Calculated properties

When LaFe4P12 (Im-3) is measured, a = 7.832 Å (filled skutterudite). Calculations on LaFe$_{4}$P$_{12}$ (Im-3) with DFT-PBEsol yield a unit-cell parameter a of 7.763 Å. With DFT-PBE, we obtain for InGa$_{3}$O$_{6}$ (Cm) a unit-cell parameter a of 12.55 Å, a cell parameter along the b axis of 3.164 Å and a cell parameter along the c axis of 6.147 Å. With DFT-PBEsol, we obtain for C at the N position in willemite-II trisilicon tetranitride (1 of 16 replaced) a unit-cell parameter a of 6.483 Å, a ⟨d$_{NN}$⟩ (dopant site, 3-fold coordination) of 1.823 Å and a relative change in volume per atom of 1.185 %. Calculations on Pb substituting for Ga in InGaPAs (P-4m2) (under +1.5% of biaxial strain in the (001) plane (on the ordered crystal's own axes), 1 in 8) with DFT-PBEsol yield a unit-cell parameter a of 4.130 Å, a cell parameter along the c axis of 11.60 Å, a ⟨d$_{NN}$⟩ (dopant site, 4-fold coordination) of 2.711 Å and a relative change in volume per atom of 1.745 %.